Simulation summary

Formula  Method  Remark  Result
gas-phase reaction cyclo[CH(CH(CH3)2)CH2CH2CH(CH3)CH2CH2] → cyclo[CH(CH(CH3)2)CH2CH2CH(CH3)CHCH] + H2  PBE0-D3(BJ)  not checked against measurements  Δ$_{r}$H(298 K) 126.4 kJ mol⁻¹; entropy change of the reaction at 298 K and 1 bar 133 J/(mol K)
ligand redistribution PtCl₂(CO)₂(g) + AlI₃(g) → PtClI(CO)₂(g) + AlClI₂(g)  ωB97M-V//ωB97X-D3(BJ)  not checked against measurements  Δ$_{r}$H(298 K) -49.0 kJ mol⁻¹; ΔG$_{r}$ at 1 bar and 100 °C -54.9 kJ mol⁻¹; ΔG$_{r}$ at 1 bar and 200 °C -56.5 kJ mol⁻¹; ΔG$_{r}$ at 1 bar and 300 °C -58.1 kJ mol⁻¹; ΔG$_{r}$ at 1 bar and 400 °C -59.8 kJ mol⁻¹
gas-phase reaction SbH2I → SbH + HI  ωB97M(2)//PBE0-D3(BJ)  not checked against measurements  ΔH$_{rxn}$ at 298 K 176.1 kJ mol⁻¹
gas-phase reaction Al(N(CH3)2)2(MeCp) → Al(cyclo[C(CH2)CHCHCHCH])(N(CH3)2) + HN(CH3)2  r²SCAN+rVV10//PBE0-D3(BJ)  not checked against measurements  Δ$_{r}$H(298 K) 227.4 kJ mol⁻¹